Computed values

formula & space group & case & theory & remark & result \\
\hline
aluminium nitride & P6$_{3}$mc & ordered alloy with B substituting for 1 of 4 Al atoms, wurtzite structure, neutral Al3BN4 cell of symmetry Cm, B fills whole (0001) planes, in shear on (10-10) along [-12-10], other stresses relaxed & r²SCAN & the cell distorts with no load, and only one orientation of that was followed; B has broken a bond, so the cell is no longer wurtzite & shear stress based on instantaneous area at a shear strain γ of 21% 12.3 GPa; shear stress based on instantaneous area at a shear strain γ of 22.8% 12.1 GPa; shear stress based on instantaneous area at a shear strain γ of 24.5% 11.5 GPa \\
cassiterite (tin(IV) oxide) & - & substitutional C on the O site, net spin 1 μB at charge +3 and 0 μB at charge +2 & HISS & it has rearranged away from the named sites; the same atoms are lower as another defect; a lower electronic state was found; the carrier changes its orbital on the way; one vibration describes it poorly; such barriers missed their lab check, and real ones can be far lower & Marcus-theory energy barrier to electron capture, initial charge +3 0.06 eV; ΔE$_{b}$ for hole capture, q = +2 (classical, from potential energy curves along the configuration coordinate) 0.02 eV; E$_{b}$ (Marcus), hole capture, q = +2 0.02 eV \\
monoclinic ZrO2 & P21/c & Cl on O's site next to Ta on Zr's site, charge -1, spin 1/2, on the O site with 3 Zr at a mean 2.09 Å, about C1 symmetry, nucleus: Zr with 7 O at 2.07 to 2.30 Å, 3.39 Å from the atom with the most spin & r²SCAN on HSE06 geometries & this charge is never the stable one & Voronoi spin population of the atom 0.005 electrons \\
the reaction Hf(N(CH3)2)4* → Hf(N(CH3)2)3* + N(CH3)2* on Si-terminated HfSi(210) (axes b < c < a) & - & - & r²SCAN+rVV10//rev-vdW-DF2 & the same calculation in rev-vdW-DF2 missed its lab check & activation energy (E$_{a}$) relative to the adsorbed reactant state 0.48 eV; transition-state energy relative to the gas-phase reactant -2.60 eV \\